Calculated properties

## Al at the Σ17 (410)[001] symmetric tilt grain boundary in fcc Cu, 1.26 solute atoms/nm²
PBEsol results
remark: the same calculation in r2SCAN missed its lab check
energy change on moving the solute from its most stable bulk Cu site to the most stable segregation site (negative if bound): -0.23 eV